scalar-relativistic ωB97M-V run on gallium–bromine neutral-atom pair in isolation, lowest electronic state found, relative to the separated-atom limit (remark: not checked against measurements) finished: interaction energy at a separation of 2 Å = -3.233 eV
scalar-relativistic Hartree-Fock run on an isolated pair of neutral N and Cd atoms, lowest electronic state found, relative to the separate atoms (remark: not checked against measurements) finished: interaction energy at a separation of 0.15 Å = 11006.2 eV, interaction energy at a separation of 0.2 Å = 6436.2 eV, interaction energy at a separation of 0.25 Å = 4011.8 eV, interaction energy at a separation of 0.3 Å = 2622.7 eV, interaction energy at a separation of 0.35 Å = 1798.0 eV, interaction energy at a separation of 0.4 Å = 1286.2 eV
scalar-relativistic CCSD(T) run on iron–barium neutral-atom pair in isolation, lowest electronic state found, relative to the separated-atom limit (remark: not checked against measurements; less sure, as one determinant describes the pair poorly) finished: interaction energy at a separation of 2 Å = 1.323 eV, interaction energy at a separation of 2.2 Å = 0.732 eV
scalar-relativistic CCSD(T) run on niobium–xenon neutral-atom pair in isolation, lowest electronic state found, relative to the separated-atom limit (remark: not checked against measurements) finished: interaction energy at a separation of 2.4 Å = 0.994 eV, interaction energy at a separation of 2.6 Å = 0.261 eV, interaction energy at a separation of 2.8 Å = -0.020 eV, interaction energy at a separation of 3 Å = -0.105 eV
scalar-relativistic LDA run on technetium–lanthanum neutral-atom pair in isolation, lowest electronic state found, relative to the separated-atom limit (remark: not checked against measurements) finished: interaction energy at a separation of 1.4 Å = 28.71 eV, interaction energy at a separation of 1.5 Å = 13.90 eV, interaction energy at a separation of 1.6 Å = 4.700 eV, interaction energy at a separation of 1.8 Å = -4.021 eV, interaction energy at a separation of 2 Å = -6.261 eV
scalar-relativistic MP2 run on calcium–lead neutral-atom pair in isolation, lowest electronic state found, relative to the separated-atom limit (remark: not checked against measurements; lacks spin-orbit coupling, which matters here) finished: interaction energy at a separation of 1.6 Å = 21.07 eV, interaction energy at a separation of 1.8 Å = 10.47 eV, interaction energy at a separation of 2 Å = 5.258 eV, interaction energy at a separation of 2.2 Å = 2.417 eV, interaction energy at a separation of 2.4 Å = 0.556 eV, interaction energy at a separation of 2.6 Å = -0.404 eV
scalar-relativistic ωB97M-V run on an isolated pair of neutral Be and Zr atoms, lowest electronic state found, relative to the separate atoms (remark: not checked against measurements) finished: interaction energy at a separation of 0.8 Å = 86.92 eV, interaction energy at a separation of 0.9 Å = 54.67 eV, interaction energy at a separation of 1 Å = 34.15 eV, interaction energy at a separation of 1.1 Å = 21.36 eV, interaction energy at a separation of 1.2 Å = 13.54 eV, interaction energy at a separation of 1.3 Å = 8.847 eV
scalar-relativistic r2SCAN run on ruthenium–rhenium neutral-atom pair in isolation, lowest electronic state found, relative to the separated-atom limit (remark: not checked against measurements) finished: interaction energy at a separation of 0.8 Å = 652.4 eV, interaction energy at a separation of 0.9 Å = 382.2 eV, interaction energy at a separation of 1 Å = 226.6 eV
scalar-relativistic CCSD(T) run on an isolated pair of neutral P and Sn atoms, lowest electronic state found, relative to the separate atoms (remark: not checked against measurements) finished: interaction energy at a separation of 0.25 Å = 8008.7 eV, interaction energy at a separation of 0.3 Å = 5344.2 eV, interaction energy at a separation of 0.35 Å = 3700.4 eV, interaction energy at a separation of 0.4 Å = 2599.5 eV, interaction energy at a separation of 0.45 Å = 1876.0 eV, interaction energy at a separation of 0.5 Å = 1389.8 eV
scalar-relativistic ωB97M-V run on an isolated pair of neutral C and Mg atoms, lowest electronic state found, relative to the separate atoms (remark: not checked against measurements) finished: interaction energy at a separation of 1.3 Å = 7.828 eV, interaction energy at a separation of 1.4 Å = 4.688 eV, interaction energy at a separation of 1.5 Å = 2.337 eV, interaction energy at a separation of 1.6 Å = 0.771 eV, interaction energy at a separation of 1.8 Å = -0.847 eV, interaction energy at a separation of 2 Å = -1.347 eV
scalar-relativistic MP2 run on nickel–molybdenum neutral-atom pair in isolation, lowest electronic state found, relative to the separated-atom limit (remark: not checked against measurements) finished: interaction energy at a separation of 0.7 Å = 542.9 eV, interaction energy at a separation of 0.8 Å = 304.7 eV, interaction energy at a separation of 2.2 Å = -1.090 eV
scalar-relativistic LDA run on oxygen–germanium neutral-atom pair in isolation, lowest electronic state found, relative to the separated-atom limit (remark: not checked against measurements) finished: interaction energy at a separation of 0.15 Å = 8656.7 eV, interaction energy at a separation of 0.2 Å = 4927.4 eV, interaction energy at a separation of 0.25 Å = 3115.2 eV, interaction energy at a separation of 0.3 Å = 2105.1 eV, interaction energy at a separation of 0.35 Å = 1425.0 eV, interaction energy at a separation of 0.4 Å = 983.2 eV
scalar-relativistic MP2 run on sodium–silicon neutral-atom pair in isolation, lowest electronic state found, relative to the separated-atom limit (remark: not checked against measurements) finished: interaction energy at a separation of 0.8 Å = 94.60 eV, interaction energy at a separation of 0.9 Å = 58.66 eV, interaction energy at a separation of 1 Å = 38.11 eV, interaction energy at a separation of 1.1 Å = 25.91 eV, interaction energy at a separation of 1.2 Å = 18.30 eV, interaction energy at a separation of 1.3 Å = 13.29 eV
scalar-relativistic PBE0 run on yttrium–ruthenium neutral-atom pair in isolation, lowest electronic state found, relative to the separated-atom limit (remark: not checked against measurements) finished: interaction energy at a separation of 0.7 Å = 838.9 eV, interaction energy at a separation of 0.8 Å = 509.2 eV, interaction energy at a separation of 0.9 Å = 304.6 eV, interaction energy at a separation of 1 Å = 181.4 eV, interaction energy at a separation of 1.1 Å = 108.3 eV, interaction energy at a separation of 1.2 Å = 64.09 eV
scalar-relativistic PBE0 run on an isolated pair of neutral Si and V atoms, lowest electronic state found, relative to the separate atoms (remark: not checked against measurements) finished: interaction energy at a separation of 0.45 Å = 938.2 eV, interaction energy at a separation of 0.5 Å = 697.0 eV, interaction energy at a separation of 0.6 Å = 414.9 eV, interaction energy at a separation of 0.7 Å = 266.0 eV, interaction energy at a separation of 0.8 Å = 172.9 eV, interaction energy at a separation of 0.9 Å = 107.8 eV
scalar-relativistic LDA run on magnesium–silver neutral-atom pair in isolation, lowest electronic state found, relative to the separated-atom limit (remark: not checked against measurements) finished: interaction energy at a separation of 0.2 Å = 10210.4 eV, interaction energy at a separation of 0.25 Å = 6263.7 eV, interaction energy at a separation of 0.3 Å = 4113.9 eV, interaction energy at a separation of 0.35 Å = 2862.5 eV, interaction energy at a separation of 0.4 Å = 2050.4 eV, interaction energy at a separation of 0.45 Å = 1476.9 eV
scalar-relativistic PBE0 run on an isolated pair of neutral Si and Ru atoms, lowest electronic state found, relative to the separate atoms (remark: not checked against measurements) finished: interaction energy at a separation of 1.1 Å = 59.00 eV, interaction energy at a separation of 1.2 Å = 35.34 eV, interaction energy at a separation of 1.3 Å = 20.72 eV, interaction energy at a separation of 1.4 Å = 11.54 eV, interaction energy at a separation of 1.5 Å = 5.547 eV, interaction energy at a separation of 1.6 Å = 1.563 eV
scalar-relativistic r2SCAN run on sodium–yttrium neutral-atom pair in isolation, lowest electronic state found, relative to the separated-atom limit (remark: not checked against measurements) finished: interaction energy at a separation of 1.8 Å = 4.854 eV, interaction energy at a separation of 2 Å = 2.488 eV, interaction energy at a separation of 2.2 Å = 1.245 eV, interaction energy at a separation of 2.4 Å = 0.546 eV, interaction energy at a separation of 2.6 Å = 0.153 eV, interaction energy at a separation of 2.8 Å = -0.041 eV
scalar-relativistic MP2 run on zirconium–barium neutral-atom pair in isolation, lowest electronic state found, relative to the separated-atom limit (remark: not checked against measurements) finished: interaction energy at a separation of 0.8 Å = 641.6 eV, interaction energy at a separation of 0.9 Å = 412.3 eV, interaction energy at a separation of 1 Å = 276.0 eV, interaction energy at a separation of 1.1 Å = 187.4 eV, interaction energy at a separation of 1.2 Å = 127.5 eV, interaction energy at a separation of 1.3 Å = 87.61 eV
scalar-relativistic MP2 run on vanadium–gallium neutral-atom pair in isolation, lowest electronic state found, relative to the separated-atom limit (remark: not checked against measurements; less sure, as one determinant describes the pair poorly) finished: interaction energy at a separation of 1.5 Å = 10.48 eV
scalar-relativistic ωB97M-V run on beryllium–rhodium neutral-atom pair in isolation, lowest electronic state found, relative to the separated-atom limit (remark: not checked against measurements) finished: interaction energy at a separation of 0.4 Å = 730.9 eV, interaction energy at a separation of 0.45 Å = 524.8 eV, interaction energy at a separation of 0.5 Å = 386.1 eV, interaction energy at a separation of 0.6 Å = 221.2 eV, interaction energy at a separation of 0.7 Å = 131.1 eV, interaction energy at a separation of 0.8 Å = 77.84 eV
scalar-relativistic ωB97M-V run on nickel–niobium neutral-atom pair in isolation, lowest electronic state found, relative to the separated-atom limit (remark: not checked against measurements) finished: interaction energy at a separation of 0.6 Å = 1005.0 eV, interaction energy at a separation of 0.7 Å = 539.6 eV, interaction energy at a separation of 0.8 Å = 301.4 eV, interaction energy at a separation of 0.9 Å = 175.6 eV, interaction energy at a separation of 1 Å = 104.9 eV, interaction energy at a separation of 1.1 Å = 62.90 eV
scalar-relativistic r2SCAN run on an isolated pair of neutral B and Ni atoms, lowest electronic state found, relative to the separate atoms (remark: not checked against measurements) finished: interaction energy at a separation of 0.35 Å = 789.1 eV, interaction energy at a separation of 0.4 Å = 563.8 eV, interaction energy at a separation of 0.45 Å = 411.3 eV, interaction energy at a separation of 0.5 Å = 301.5 eV, interaction energy at a separation of 0.6 Å = 162.0 eV, interaction energy at a separation of 0.7 Å = 86.44 eV
scalar-relativistic Hartree-Fock run on manganese–rhenium neutral-atom pair in isolation, lowest electronic state found, relative to the separated-atom limit (remark: not checked against measurements; lacks spin-orbit coupling, which matters here) finished: interaction energy at a separation of 1 Å = 135.9 eV, interaction energy at a separation of 1.1 Å = 84.03 eV, interaction energy at a separation of 1.2 Å = 53.54 eV, interaction energy at a separation of 1.3 Å = 35.18 eV, interaction energy at a separation of 1.4 Å = 24.56 eV, interaction energy at a separation of 1.5 Å = 17.90 eV
scalar-relativistic MP2 run on magnesium–silicon neutral-atom pair in isolation, lowest electronic state found, relative to the separated-atom limit (remark: not checked against measurements) finished: interaction energy at a separation of 0.35 Å = 1110.7 eV, interaction energy at a separation of 0.4 Å = 811.3 eV, interaction energy at a separation of 0.45 Å = 619.6 eV, interaction energy at a separation of 0.5 Å = 491.7 eV, interaction energy at a separation of 0.6 Å = 288.3 eV, interaction energy at a separation of 0.7 Å = 168.8 eV
scalar-relativistic LDA run on scandium–platinum neutral-atom pair in isolation, lowest electronic state found, relative to the separated-atom limit (remark: not checked against measurements; lacks spin-orbit coupling, which matters here) finished: interaction energy at a separation of 1 Å = 138.3 eV, interaction energy at a separation of 1.1 Å = 82.97 eV, interaction energy at a separation of 1.2 Å = 48.74 eV, interaction energy at a separation of 1.3 Å = 27.34 eV, interaction energy at a separation of 1.4 Å = 13.82 eV, interaction energy at a separation of 1.5 Å = 5.308 eV
scalar-relativistic ωB97M-V run on potassium–palladium neutral-atom pair in isolation, lowest electronic state found, relative to the separated-atom limit (remark: not checked against measurements) finished: interaction energy at a separation of 0.6 Å = 899.4 eV, interaction energy at a separation of 0.7 Å = 532.2 eV, interaction energy at a separation of 0.8 Å = 311.5 eV, interaction energy at a separation of 0.9 Å = 187.6 eV, interaction energy at a separation of 1 Å = 116.8 eV, interaction energy at a separation of 1.1 Å = 74.57 eV
scalar-relativistic MP2 run on ruthenium–gold neutral-atom pair in isolation, lowest electronic state found, relative to the separated-atom limit (remark: not checked against measurements) finished: interaction energy at a separation of 1.5 Å = 26.06 eV, interaction energy at a separation of 1.6 Å = 16.09 eV, interaction energy at a separation of 1.8 Å = 5.318 eV, interaction energy at a separation of 2 Å = 0.484 eV, interaction energy at a separation of 2.2 Å = -1.572 eV, interaction energy at a separation of 2.4 Å = -2.233 eV
scalar-relativistic PBE0 run on magnesium–thallium neutral-atom pair in isolation, lowest electronic state found, relative to the separated-atom limit (remark: not checked against measurements; lacks spin-orbit coupling, which matters here) finished: interaction energy at a separation of 0.9 Å = 198.5 eV, interaction energy at a separation of 1 Å = 127.7 eV, interaction energy at a separation of 1.1 Å = 82.63 eV, interaction energy at a separation of 1.2 Å = 54.44 eV, interaction energy at a separation of 1.3 Å = 36.59 eV, interaction energy at a separation of 1.4 Å = 25.05 eV
scalar-relativistic PBE0 run on an isolated pair of neutral Al and W atoms, lowest electronic state found, relative to the separate atoms (remark: not checked against measurements; lacks spin-orbit coupling, which matters here) finished: interaction energy at a separation of 0.9 Å = 178.0 eV, interaction energy at a separation of 1 Å = 115.0 eV, interaction energy at a separation of 1.1 Å = 74.03 eV, interaction energy at a separation of 1.2 Å = 47.62 eV, interaction energy at a separation of 1.3 Å = 30.98 eV, interaction energy at a separation of 1.4 Å = 20.38 eV
scalar-relativistic PBE0 run on silver–iridium neutral-atom pair in isolation, lowest electronic state found, relative to the separated-atom limit (remark: not checked against measurements) finished: interaction energy at a separation of 0.9 Å = 432.9 eV, interaction energy at a separation of 1 Å = 266.2 eV
scalar-relativistic Hartree-Fock run on chlorine–tantalum neutral-atom pair in isolation, lowest electronic state found, relative to the separated-atom limit (remark: not checked against measurements) finished: interaction energy at a separation of 0.7 Å = 548.6 eV, interaction energy at a separation of 0.8 Å = 339.3 eV, interaction energy at a separation of 0.9 Å = 213.0 eV